First-principles data

Compound, Space group, Case, Method, Workfunction [eV]
HfZr4Zn (110) surface, "P4/mmm, tetragonal", slab thickness = 4.4 Å, r2SCAN+SOC, 4.0
VIr3In2, P4/mmm, "(101) surface, 11.2 Å film", GGA-PBEsol, 4.4